First-principles data

With DFT-PBEsol, we obtain for Ge2SiCAs4O2 (P1) ((1+1) SL) a mean nearest-neighbor distance d_NN(C) of 1.353 Å.